DFT results

DFT (r2SCAN) run on Ga4NP2Sb [P3m1], -1% uniaxial strain along [1-100] finished: average transverse strain = 0.296 %
DFT (r2SCAN) run on tetragonal Rh1 V8 [I4/mmm, #139], +2.4% strain applied along the [001] axis finished: average transverse strain = -0.757 %
hybrid DFT (HSE06) run on rhombohedral strontium carbonate (SrCO3) [R3m, #160], -0.75% strain applied along the [0001] axis finished: average transverse strain = 0.122 %
r2SCAN+D3(BJ) run on CdI2-type SiS2 [P-3m1], +2.25% uniaxial strain along [11-20] finished: average transverse strain = -0.393 %
hybrid DFT (HSE06) run on trigonal Ga1 In1 O6 Sc2 [P-3m1, #164], -2% strain applied along the [0001] axis finished: average transverse strain = 0.396 %
DFT (r2SCAN) run on rhombohedral B2 P1 Sb1 [R3m, #160], +2% strain applied along the [11-20] axis finished: average transverse strain = -0.273 %
DFT (r2SCAN) run on rhombohedral vanadium diboride (VB2) [R-3m, #166], -0.8% strain applied along the [0001] axis finished: average transverse strain = 0.128 %
hybrid DFT (HSE06) run on tetragonal As1 B5 N2 P2 [I-4m2, #119], -1% strain applied along the [001] axis finished: average transverse strain = 0.215 %
hybrid DFT (HSE06) run on Cu2ZnSnS4 [I-4], +3% uniaxial strain along [001] finished: average transverse strain = -1.123 %
hybrid DFT (HSE06) run on rhombohedral Cl6 Sn1 Zr1 [R-3, #148], +0.8% strain applied along the [0001] axis finished: average transverse strain = -0.296 %
DFT (r2SCAN) run on hexagonal pentacopper silicide (Cu5Si) [P-62m, #189], -2% strain applied along the [11-20] axis finished: average transverse strain = 0.866 %
r2SCAN+rVV10 run on graphite (C) [P63/mmc], +1% uniaxial strain along [1-100] finished: average transverse strain = -0.034 %
DFT (r2SCAN) run on tetragonal Au2 Rh1 Sc1 [P4/mmm, #123], +3% strain applied along the [110] axis finished: average transverse strain = -1.075 %
hybrid DFT (HSE06) run on stannite Cu2ZnGeS4 [I-42m], +2.4% uniaxial strain along [001] finished: average transverse strain = -0.837 %
DFT (r2SCAN) run on stannite Cu2ZnSiTe4 [I-42m, #121], +1.5% strain applied along the [110] axis finished: average transverse strain = -0.420 %
DFT (r2SCAN) run on tetragonal Mo1 Nb1 Ti1 Zn1 [P4mm, #99], -3% strain applied along the [001] axis finished: average transverse strain = 0.843 %